First-principles data

Crystal	Symmetry	System	Functional	Remark	Surface energy [J/m2]	experiment
PtNiZn2	Pmmm	(110) surface, 4.3 Å film	PBEsol	-	1.56	-
MgHf2N3I(110) slab	P4/mmm, no. 123	thickness t = 6.7 Å	PBE	-	0.60	-
hafnium(IV) carbide(11-20) slab	P63mc, no. 186	thickness t = 5.7 Å	LDA	doubtful: it includes the strain energy of another functional's geometry	2.42	HfC (phase not stated): mean surface energy 1.825 J/m² (1773 K, multiphase equilibrium)
SnSiO4	I-4	(100) surface, 10.5 Å film	RPBE	doubtful: it includes the strain energy of another functional's geometry	0.85	-
antifluorite dilithium sulfide(110) slab	Fm-3m, no. 225	thickness t = 6.0 Å	PET-MAD-S 1.6 (machine-learned potential)	-	0.62	-
PdNiSi2	Pmc21	(110) surface, 8.8 Å film	PBE	doubtful: it includes the strain energy of another functional's geometry	1.31	-
B2 AlRu(110) slab	Pm-3m, no. 221	thickness t = 4.2 Å	PET-OMat-S (machine-learned potential)	-	2.23	-
indium metal(0001) slab	P63/mmc, no. 194	thickness t = 5.5 Å	revPBE	doubtful: it includes the strain energy of another functional's geometry	0.27	In (I4/mmm): mean surface energy 0.63 J/m² (generally measured just below melting point)
TiWN2(11-20) slab	P-6m2, no. 187	thickness t = 8.5 Å	MACE-MPA-0 (machine-learned potential)	-	2.05	-
ordered Mg0.25Zn0.75O(100) slab	Imm2, no. 44	thickness t = 8.6 Å	rigid-ion Morse (force field)	-	1.15	-
CoNiGeSi(010) slab	P21/m, no. 11	thickness t = 4.9 Å	MACE-MPA-0 (machine-learned potential)	-	1.69	-
indium monoantimonide-I(110) slab	-	thickness t = 6.8 Å	LDA	-	0.55	-
hcp aluminium(0001) slab	P63/mmc, no. 194	thickness t = 7.0 Å	WC	-	0.83	Al (Fm-3m): mean surface energy 0.98 J/m² (solid-vapor surface)
cubic aluminum monophosphide(110) slab	-	thickness t = 11.7 Å	PBEsol	doubtful: it includes the strain energy of another functional's geometry	0.99	-
diiron silicide(10-10) slab	P-3m1, no. 164	thickness t = 13.6 Å	SevenNet-0 (machine-learned potential)	-	1.74	-
β-tritin tetranitride(0001) slab	-	thickness t = 6.9 Å	PET-OMAD-S (machine-learned potential)	-	1.32	-